m-hafnia, vacancy-Lu pair (V_O–Lu_Hf), charge 0, spin 1/2, on the O site with 3 Hf at a mean 2.08 Å, about C1 symmetry, nucleus: O with 3 Hf at 2.04 to 2.17 Å, 3.73 Å from the atom with the most spin by DD-PBE0 on HSE06 geometries -> ¹⁷O hyperfine coupling (A_xx + A_yy + A_zz)/3 -8.75 MHz, anisotropic part b of the ¹⁷O hyperfine interaction (A∥ = a_iso + 2b) -1.58 MHz, quadrupolar coupling constant χ of oxygen-17 1.14 MHz, net spin within the atom's Voronoi cell 0.037 electrons